Computed values

Q: What does HSE06 hybrid DFT give for the Zn–Zn complex (Zn_Si–Zn_Si) in diamond cubic silicon (Fd3̄m) (charge -1, spin 1/2, about C2h symmetry, nucleus: Si with 4 Si at 2.34 to 2.36 Å, 3.8 Å from the atom with the most spin, mean of 4 alike) (remark: probably depends on the cell's size; the isotropic part lacks core polarization)?
A: The weakest principal silicon-29 hyperfine coupling is -1.66 MHz, the ²⁹Si principal hyperfine coupling constant (intermediate in magnitude) is -1.70 MHz and the ²⁹Si HF tensor principal value A_ii (largest in magnitude) is -7.20 MHz.